According to optPBE-vdW, orthorhombic intermetallic PtPdCdIn [Pmmm, #47] has a ΔH_f of -0.4 eV/atom. According to MACE-MPA-0 (machine-learned potential), Ti3RuZn2 [P4/mmm] has a ΔH_f of -0.4 eV/atom. According to PBEsol, Sr3Mo2Se7 [I4/mmm] has a ΔH_f of -1.0 eV/atom. At the MS2 level, CuGa2PSe2 [I-4m2] (remark: doubtful: it includes the strain energy of another functional's geometry) shows a ΔH_f of -0.4 eV/atom. According to HSE06, SrAg2GeS3Se [P21] has a ΔH_f of -0.8 eV/atom. According to HSE06, trigonal intermetallic Nb3W2Mo4 [P-3m1, #164] has a ΔH_f of -0.1 eV/atom. According to MS2, monoclinic AuGaOS [P21/c, #14] (remark: doubtful: it includes the strain energy of another functional's geometry) has a ΔH_f of -0.8 eV/atom. At the HSE06 level, Rb4ZrTiSb4 [I222] shows a ΔH_f of -0.6 eV/atom. According to MACE-MPA-0 (machine-learned potential), rhombohedral rubidium indium bismuth chloride (Rb2InBiCl6) [R3, #146] has a ΔH_f of -1.5 eV/atom. At the SevenNet-l3i5 (machine-learned potential) level, VNiSi [P63/mmc] shows a ΔH_f of -0.5 eV/atom. At the PBEsol level, tetragonal BaSrCaFeS6 [P42/mmc, #131] shows a ΔH_f of -1.2 eV/atom. According to PBEsol, Sc2ZrCo3 [P4/mmm] has a ΔH_f of -0.4 eV/atom. According to PBEsol, trigonal In6N2P3As [P3m1, #156] has a ΔH_f of 0.0 eV/atom. At the r2SCAN level, YSc2Al2N5 [I4/mmm] shows a ΔH_f of -1.6 eV/atom. According to PBEsol, MnIr2 [Cmcm] (remark: not the ground state; doubtful) has a ΔH_f of -0.1 eV/atom. At the r2SCAN level, cubic intermetallic VNiCoGa [F-43m, #216] shows a ΔH_f of -0.3 eV/atom. At the vdW-DF2 level, Nb2Cu3Ir [P63/mmc] (remark: doubtful: it includes the strain energy of another functional's geometry) shows a ΔH_f of 0.1 eV/atom. At the optB88-vdW level, ZrMo2SiC4 [P3m1] (remark: doubtful: it includes the strain energy of another functional's geometry) shows a ΔH_f of 0.0 eV/atom. According to rVV10, Re2S3Se [R3m] has a ΔH_f of -0.3 eV/atom. According to SCAN, hexagonal titanium palladium germanide (TiPdGe) [P-6m2, #187] (remark: doubtful: it includes the strain energy of another functional's geometry) has a ΔH_f of -0.8 eV/atom. According to PBEsol, Sr4Au6AlGa [Fmm2] has a ΔH_f of -0.7 eV/atom. At the SevenNet-0 (machine-learned potential) level, rhombohedral cadmium rhodium chloride (CdRhCl6) [R-3, #148] shows a ΔH_f of -0.7 eV/atom. According to BEEF-vdW, rhombohedral platinum gold antimonide (Pt3AuSb8) [R-3, #148] (remark: doubtful: it includes the strain energy of another functional's geometry) has a ΔH_f of -0.3 eV/atom. According to r²SCAN+rVV10, orthorhombic potassium iron selenide (K2FeSe2) [Ibam, #72] (remark: doubtful: it includes the strain energy of another functional's geometry) has a ΔH_f of -1.0 eV/atom.